First-principles data

Task: estimate the r²SCAN + spin-orbit coupling result for Sb₂Se₃ (antimony(III) selenide) (space group Fdd2).
Answer: VB spin splitting 33 meV and SOC-induced conduction-band spin splitting 170 meV

Q: What does r²SCAN + spin-orbit coupling give for SiO2 (space group C2/m)?
A: The VB spin splitting is 0.00 meV, the valence-band spin-splitting coefficient α is 0.00 eV Å, the SOC-induced conduction-band spin splitting is 0.00 meV and the k-linear conduction-band spin-splitting coefficient is 0.00 eV Å.

Q: What does r²SCAN + spin-orbit coupling give for Sr₃CoScO₆ (space group R3̄c)?
A: The VB spin splitting is 0.00 meV, the valence-band spin-splitting coefficient α is 0.00 eV Å, the SOC-induced conduction-band spin splitting is 0.00 meV and the k-linear conduction-band spin-splitting coefficient is 0.00 eV Å.

Q: What does r²SCAN + spin-orbit coupling give for cubic argentous oxide (space group Pn3̄m)?
A: The VB spin splitting is 0.00 meV, the valence-band spin-splitting coefficient α is 0.00 eV Å, the SOC-induced conduction-band spin splitting is 0.00 meV and the k-linear conduction-band spin-splitting coefficient is 0.00 eV Å.

Task: estimate the r²SCAN + spin-orbit coupling result for double perovskite Ba₂CdWO₆.
Answer: VB spin splitting 0.00 meV, valence-band spin-splitting coefficient α 0.00 eV Å, SOC-induced conduction-band spin splitting 0.00 meV and k-linear conduction-band spin-splitting coefficient 0.00 eV Å

Q: What does r²SCAN + spin-orbit coupling give for NaGeCl3 (space group P21/c)?
A: The VB spin splitting is 0.00 meV, the valence-band spin-splitting coefficient α is 0.00 eV Å, the SOC-induced conduction-band spin splitting is 0.00 meV and the k-linear conduction-band spin-splitting coefficient is 0.00 eV Å.

Q: What does r²SCAN + spin-orbit coupling give for Ba6SbAs2P (space group P21/c)?
A: The VB spin splitting is 0.00 meV, the valence-band spin-splitting coefficient α is 0.00 eV Å, the SOC-induced conduction-band spin splitting is 0.00 meV and the k-linear conduction-band spin-splitting coefficient is 0.00 eV Å.

Task: estimate the r²SCAN + spin-orbit coupling result for BaC4O4 (space group I4/mcm).
Answer: VB spin splitting 0.00 meV, valence-band spin-splitting coefficient α 0.00 eV Å, SOC-induced conduction-band spin splitting 0.00 meV and k-linear conduction-band spin-splitting coefficient 0.00 eV Å

Task: estimate the r²SCAN + spin-orbit coupling result for Ba₃Ga₂Sb₄ (space group C2/c).
Answer: VB spin splitting 0.00 meV, valence-band spin-splitting coefficient α 0.00 eV Å, SOC-induced conduction-band spin splitting 0.00 meV and k-linear conduction-band spin-splitting coefficient 0.00 eV Å

Task: estimate the r²SCAN + spin-orbit coupling result for SrLaAgTeS₂ (space group Cmcm).
Answer: VB spin splitting 0.00 meV, valence-band spin-splitting coefficient α 0.00 eV Å, SOC-induced conduction-band spin splitting 0.00 meV and k-linear conduction-band spin-splitting coefficient 0.00 eV Å

Q: What does r²SCAN + spin-orbit coupling give for SrYAuSe₃ (space group Cmcm)?
A: The VB spin splitting is 0.00 meV, the valence-band spin-splitting coefficient α is 0.00 eV Å, the SOC-induced conduction-band spin splitting is 0.00 meV and the k-linear conduction-band spin-splitting coefficient is 0.00 eV Å.

Q: What does r²SCAN + spin-orbit coupling give for Fr₂IF (space group P4/nmm)?
A: The VB spin splitting is 0.00 meV, the valence-band spin-splitting coefficient α is 0.00 eV Å, the SOC-induced conduction-band spin splitting is 0.00 meV and the k-linear conduction-band spin-splitting coefficient is 0.00 eV Å.